Simulation summary

1. amorphous In-Ga-Zn-O (In:Ga:Zn = 2:1:3), In atom (bonded to 6 O; 2.66 Å from the defect) at interstitial H (charge +1; as a hydroxyl; nearest metals Zn at 2.4 Å, Zn at 2.4 Å, In at 2.5 Å, In at 2.6 Å and In at 2.7 Å): LAK on r2SCAN geometries (remark: such values missed their lab check, which had only other elements; a learned potential made the glass) quadrupole coupling C_Q of ¹¹⁵In -148 MHz
2. bare Cu(110), reaction SiH2Cl2 → SiH2Cl* + Cl* (dissociative adsorption), 1.08 nm² cell: RPBE//r2SCAN+rVV10 (remark: not checked against measurements; other bonds change too) reaction energy (from the separated reactants to the product) -0.58 eV
3. the reaction C2* → 2 C* on Al/Co-terminated CoAl(110) precovered with 14.3 Al per nm², 0.91 nm² cell: rev-vdW-DF2 (remark: the barrier may be too high, as the path starts above the reactants' lowest state; the surface itself rearranges) C-C distance in the transition state (breaking bond) 1.91 Å, magnitude of the transition state's imaginary frequency (rigid slab) 162 cm-1, net Bader charge on the adsorbate in the transition state -4.59 e, zero-point correction to the forward barrier -0.07 eV
4. α-cristobalite SiO2(101) surface with 4.9 single silanol groups per nm², band of the O-H stretch of weakly hydrogen-bonded OH bonded to Si (the lower in wavenumber of 2 such; one mode per cell) at the reacting site before the step O-H* + BCl3 → O-BCl2* + HCl, 1.6 nm² per periodic cell: DFT-PBEsol (remark: not checked against measurements; rough, from few k-points) infrared intensity (per cell, summed over both in-plane directions) 540 km/mol
5. wurtzite AlN in P63mc, Pd on Al's site, charge -1, spin 1, about Cs symmetry, nucleus: Al with 4 N at 1.81 to 1.90 Å, 3.16 Å from the atom with the most spin, mean of 2 alike: PBEsol on HSE06 geometries quadrupole coupling eQVzz/h of ²⁷Al -5.79 MHz, net spin on the atom (in its Voronoi cell) 0.001 electrons
6. amorphous gallium zinc oxide (1:1 Ga:Zn) with one O replaced by Cl, charge +1, as a chloride ion, with Cl bonded to Ga at 2.23 Å, Zn at 2.42 Å: DFT (r2SCAN) (remark: a learned potential made the glass) highest harmonic wavenumber of the defect's atoms, with the host held 314 cm-1, Bader charge of that Cl -0.64 e
7. hydroxylated monoclinic HfO2(-111), with 2.3 terminal OH and 2.3 bridging OH per nm², N atom (bonded to H and 2 C, and to Hf of the surface; donating an H bond to O) of intact adsorbed HNEtMe, coverage 0.76 per nm²: r2SCAN ΔSCF on r2SCAN+rVV10 geometries (remark: not checked against measurements) core-level N 1s binding-energy shift (relative to N bonded to H and 2 C in gaseous HNEtMe) -0.32 eV, initial-state part of the N 1s shift (relative to N bonded to H and 2 C in gaseous HNEtMe) 1.34 eV, final-state (screening) part of the N 1s shift (relative to N bonded to H and 2 C in gaseous HNEtMe) -1.66 eV
8. reaction Ru(C2H5)Cp(CO)2* + O* → Ru(C2H5)Cp(CO)* + CO2* on Ru(10-11): RPBE//rev-vdW-DF2 (remark: this method puts whole depositions too far uphill; a bond is so stretched that an adsorbate may be little more than its pieces) reaction energy (each species adsorbed separately) 0.00 eV